According to DFT-PBE, TiW4 (#69) (+0.8% (001) biaxial strain) has a volume of 16.4 Å³/atom.

At the SevenNet-0 (machine-learned potential) level, Cr3Hf2ZrN6 (#38) (pressure: 12 GPa) shows a volume of 10.1 Å³/atom.